Simulation summary

Formula & Symmetry & System & Method & Remark & Lowest optical-branch frequency at the BZ center (negative for an imaginary mode) [cm-1] \\
\hline
C$_8$H$_{28}$F$_{10}$N$_4$O$_2$Ti$_2$ & P2$_1$/c, No. 14 & pressure: 2.5 GPa & r2SCAN & not the ground state & 51.06 \\
InNbTaGe & P$\bar{3}$m1, No. 164 & - & HSE06 & doubtful: it relaxed to a cell whose proportions differ from the given one's by over 8% & 64.96 \\
Cu$_3$Co$_2$Ti$_3$ & P$\bar{6}$2m, No. 189 & - & EAM (force field) & - & 53.37 \\
C$_6$H$_3$I$_2$NSe$_3$ & P$\bar{1}$, No. 2 & - & rVV10 & - & 33.60 \\
Pb$_4$HgS$_3$Se$_2$ & I4/mmm, No. 139 & - & PBEsol & - & -55.87 \\
ZrSHCl & R3m, No. 160 & - & rVV10 & - & 176.2 \\
Pd$_5$Fe & Cmmm, No. 65 & - & EAM (force field) & - & 117.3 \\
In$_2$Cu$_2$NiAuZr$_2$ & P$\bar{4}$m2, No. 115 & - & PET-OMat-S (machine-learned potential) & - & 47.19 \\
RhAgCs$_2$F$_6$ & Fm$\bar{3}$m, No. 225 & - & PET-MAD-S 1.6 (machine-learned potential) & - & 69.62 \\
C$_2$H$_6$Hg$_2$O$_6$S$_2$ & C2/c, No. 15 & pressure: 6 GPa & rVV10 & - & 19.86 \\
GaBa$_3$O & Pm$\bar{3}$m, No. 221 & - & WC & - & 20.29 \\
AlNa$_3$F$_6$ & I4/mmm, No. 139 & - & PET-MAD-S 1.6 (machine-learned potential) & - & -136.0 \\